Computed values

Compound; Symmetry; System; Theory; Remark; Result
O₆Sr₂TiZr; C2/m, no. 12; +0.8% biaxial strain in the (001) plane; rMS-RPBEl; -; calculated smallest direct gap 2.854 eV
AgAsO₃; C2/m, no. 12; -; LDA; doubtful: the gap is so narrow that the bands may be crossed or inverted; calculated band gap 0.08 eV
InSn₂; C2/m, no. 12; -; r2SCAN; -; energy of formation 0.15 eV/atom
I₄KRb₃; Cmmm, no. 65; -; r2SCAN; -; "mean electronic relative permittivity 2.663; long-wavelength refractive index (mean over directions) 1.632"
Al₂CaF₂O₈Si₂Sr; C2, no. 5; -1.5% biaxial strain in the (010) plane; HSE06; -; calculated smallest direct gap 7.303 eV
BaBiCdF; P4/nmm, no. 129; on the lattice of BaMgBiF; HSE06; -; calculated smallest direct gap 0.832 eV
CNZr₂; Pmmn, no. 59; -; MS0; doubtful: it includes the strain energy of another functional's geometry; energy of formation -1.42 eV/atom
Mo₂PtW; P4/mmm, no. 123; -; PBEsol; without LO-TO splitting; top optical phonon 234 cm-1